Simulation summary

| Crystal | Symmetry | Case | Functional | Result |
|---|---|---|---|---|
| trigonal Cd2MgS3 | #156 | biaxially strained by -2% in the (0001) plane | DFT-PBEsol | minimum optical phonon frequency ω_min at the Γ point (imaginary modes negative) 26.22 cm⁻¹; mean electronic dielectric constant ε_∞ 5.449; static refractive index n(0) averaged over directions 2.334 |
| CsBaN3O6 | R3 | - | MACE-MPA-0 (machine-learned potential) | minimum optical phonon frequency ω_min at the Γ point (imaginary modes negative) 50.89 cm⁻¹ |
| rhombohedral SnMgPb2Te4 | #160 | biaxially strained by +1% in the (11-20) plane | DFT-HSE06 | minimum optical phonon frequency ω_min at the Γ point (imaginary modes negative) 34.64 cm⁻¹ |
| hexagonal zinc metatitanate | - | +1.5% [0001] uniaxial strain | DFT-r2SCAN | minimum optical phonon frequency ω_min at the Γ point (imaginary modes negative) 133.3 cm⁻¹; mean electronic dielectric constant ε_∞ 5.288; static refractive index n(0) averaged over directions 2.300; linear birefringence (e-ray index minus o-ray index) -0.211 |
| CsH2I | Pmmn | - | DFT-PBEsol | minimum optical phonon frequency ω_min at the Γ point (imaginary modes negative) -157.0 cm⁻¹; mean electronic dielectric constant ε_∞ 2.946; static refractive index n(0) averaged over directions 1.716 |
| rhombohedral Al4AgSi | #166 | - | PET-OMat-S (machine-learned potential) | minimum optical phonon frequency ω_min at the Γ point (imaginary modes negative) 62.43 cm⁻¹ |
| SrCdO2 | Pnma | on the lattice of SrZnO2 | DFT-PBEsol | minimum optical phonon frequency ω_min at the Γ point (imaginary modes negative) 65.64 cm⁻¹ |
| tetragonal YGeTe | #129 | - | DFT-PBEsol | minimum optical phonon frequency ω_min at the Γ point (imaginary modes negative) 66.10 cm⁻¹; phonon contribution to the basal-plane electrical resistivity at 300 K 40.19 μΩ·cm; ρ_ph(300 K) along c 86.16 μΩ·cm; λ 0.926; electron mean free path (EMFP) at 300 K 3.167 nm |
| monoclinic Sc6Sb2PS3 | #12 | with the lattice vectors of Sc6As2PS3 | DFT-r2SCAN | minimum optical phonon frequency ω_min at the Γ point (imaginary modes negative) 98.40 cm⁻¹ |
| tetragonal InKH2F4 | #97 | - | DFT-PBEsol | minimum optical phonon frequency ω_min at the Γ point (imaginary modes negative) -45.39 cm⁻¹; mean electronic dielectric constant ε_∞ 2.736; static refractive index n(0) averaged over directions 1.654; linear birefringence (e-ray index minus o-ray index) 0.006 |
| tetragonal CdRb3H5 | #140 | - | MACE-MPA-0 (machine-learned potential) | minimum optical phonon frequency ω_min at the Γ point (imaginary modes negative) 40.32 cm⁻¹ |
| chalcopyrite lithium indium telluride | - | biaxially strained by +1.6% in the (110) plane | DFT-r2SCAN | minimum optical phonon frequency ω_min at the Γ point (imaginary modes negative) 46.37 cm⁻¹; mean electronic dielectric constant ε_∞ 6.382; static refractive index n(0) averaged over directions 2.526 |
| orthorhombic Pb2RbCsI6 | #31 | - | PET-OMat-S+D3(BJ) (machine-learned potential) | minimum optical phonon frequency ω_min at the Γ point (imaginary modes negative) 17.59 cm⁻¹ |
| LiRh2In | Fm-3m | - | vdW-DF-cx | minimum optical phonon frequency ω_min at the Γ point (imaginary modes negative) 142.6 cm⁻¹ |
| orthorhombic cobalt diboride | #59 | - | DFT-HSE06 | minimum optical phonon frequency ω_min at the Γ point (imaginary modes negative) 55.10 cm⁻¹ |
| rhombohedral indium monoselenide | - | sheared by +1.5% between the [1-100] and [0001] axes | PET-OMAD-S+D3(BJ) (machine-learned potential) | minimum optical phonon frequency ω_min at the Γ point (imaginary modes negative) 41.00 cm⁻¹ |
| trigonal SnHf2S3Te3 | #156 | - | rVV10 | minimum optical phonon frequency ω_min at the Γ point (imaginary modes negative) 15.22 cm⁻¹ |
| trigonal Al3As2Sb | #156 | - | DFT-PBEsol | minimum optical phonon frequency ω_min at the Γ point (imaginary modes negative) 50.64 cm⁻¹; Tr(κ_L)/3 at 300 K 33.26 W/(m K); lattice contribution to the thermal conductivity normal to the c axis at 300 K 37.43 W/(m K); lattice thermal conductivity κ_L along c at 300 K 24.94 W/(m K); direction-averaged lattice contribution to the thermal conductivity at 300 K with every element isotopically pure 33.64 W/(m K) |
| trigonal KGeO6I | #149 | +1.2% [1-100] uniaxial strain | DFT-r2SCAN | minimum optical phonon frequency ω_min at the Γ point (imaginary modes negative) 107.2 cm⁻¹; mean electronic dielectric constant ε_∞ 2.908; static refractive index n(0) averaged over directions 1.705 |
| tetragonal PtMn2W | #123 | - | PET-OMat-S (machine-learned potential) | minimum optical phonon frequency ω_min at the Γ point (imaginary modes negative) 100.8 cm⁻¹ |
| trigonal AlHgTeBr | #156 | - | DFT-PBEsol | minimum optical phonon frequency ω_min at the Γ point (imaginary modes negative) 22.43 cm⁻¹; mean electronic dielectric constant ε_∞ 5.881; static refractive index n(0) averaged over directions 2.425; linear birefringence (e-ray index minus o-ray index) -0.115 |
| tetragonal Ga3CuAs2Se2 | #115 | - | PET-MAD-S 1.6 (machine-learned potential) | minimum optical phonon frequency ω_min at the Γ point (imaginary modes negative) 58.25 cm⁻¹ |
| orthorhombic PdCs2Se2 | #71 | with the lattice vectors of Cs2PdS2 | DFT-PBEsol | minimum optical phonon frequency ω_min at the Γ point (imaginary modes negative) 38.55 cm⁻¹; mean electronic dielectric constant ε_∞ 7.055; static refractive index n(0) averaged over directions 2.656 |
| 1T-HfSe2 | P-3m1 | - | HSE06+D3(BJ) | minimum optical phonon frequency ω_min at the Γ point (imaginary modes negative) 111.2 cm⁻¹ |
| cubic Al8Au3Ni | #221 | - | optB88-vdW | minimum optical phonon frequency ω_min at the Γ point (imaginary modes negative) 87.50 cm⁻¹ |
| monoclinic Hf2SrBa3S8 | #5 | - | DFT-HSE06 | minimum optical phonon frequency ω_min at the Γ point (imaginary modes negative) 48.18 cm⁻¹ |
| cubic RhMnTiGe | #216 | biaxially strained by +0.8% in the (001) plane | DFT-r2SCAN | minimum optical phonon frequency ω_min at the Γ point (imaginary modes negative) 209.0 cm⁻¹ |
| orthorhombic PbSnGe2 | #26 | - | DFT-PBEsol | minimum optical phonon frequency ω_min at the Γ point (imaginary modes negative) 24.60 cm⁻¹ |
| blue gold (In2Au) | - | +0.75% [110] uniaxial strain | DFT-HSE06 | minimum optical phonon frequency ω_min at the Γ point (imaginary modes negative) 111.2 cm⁻¹ |
| trigonal InAg2PdCo | #156 | biaxially strained by +1.6% in the (0001) plane | DFT-PBEsol | minimum optical phonon frequency ω_min at the Γ point (imaginary modes negative) 86.73 cm⁻¹ |
| monoclinic PbCdCu2S2Se2 | #5 | - | DFT-r2SCAN | minimum optical phonon frequency ω_min at the Γ point (imaginary modes negative) 54.03 cm⁻¹ |
| monoclinic tin dioxide | #14 | - | DFT-PBEsol | minimum optical phonon frequency ω_min at the Γ point (imaginary modes negative) -52.89 cm⁻¹ |